crystal; space group; method; average distance from Cs to its 8 nearest neighbors [Å]; average distance from K to its 8 nearest neighbors [Å]
CsKAl2Te4; C2; r2SCAN meta-GGA; 3.986; 3.981